Compound & Space group & System & Method & Remark & ²⁷Al principal hyperfine constant A_ii (smallest in magnitude) [MHz] & Intermediate-magnitude principal component of A(²⁷Al) [MHz] & Largest-magnitude principal value of the ²⁷Al hyperfine tensor [MHz] \\
\hline
w-AlN & - & gallium at the aluminum position paired with yttrium at the aluminum position, charge +1, spin 1/2, about C1 symmetry, nucleus: Al with 4 N at 1.85 to 1.90 Å, 5.23 Å from the atom with the most spin & HSE06 & the isotropic part lacks core polarization & 3.94 & 4.34 & 4.56 \\
sapphire (Al2O3) & - & carbon at the aluminum position paired with zinc at the aluminum position, charge -1, spin 1/2, about C1 symmetry, nucleus: Al with 6 O at 1.76 to 2.22 Å, 3.21 Å from the atom with the most spin & HSE06 & the isotropic part lacks core polarization & 11.1 & 11.3 & 15.1 \\
diamond-cubic Ge & Fd-3m & Al on Ge's site next to S on Ge's site, at the measured lattice, charge 0, spin 1/2, about C3v symmetry, nucleus: Al with 1 S at 2.41 Å and 3 Ge at 2.46 Å, part of the defect, 3.95 Å from the atom with the most spin & HSE06 & the cell is far too small for this state; sensitive to the k-mesh; the isotropic part lacks core polarization & -0.41 & -0.41 & 2.84 \\
HfZrO4 & Pc, No. 7 & aluminum at the hafnium position paired with lanthanum at the hafnium position, polar orthorhombic phase, Hf and Zr in alternate (001) planes, charge -1, spin 1/2, about C1 symmetry, nucleus: Al with 6 O at 1.88 to 2.02 Å, part of the defect, 1.88 Å from the atom with the most spin & HSE06 & this charge is never the stable one; the isotropic part lacks core polarization & -28.9 & -31.2 & -31.7 \\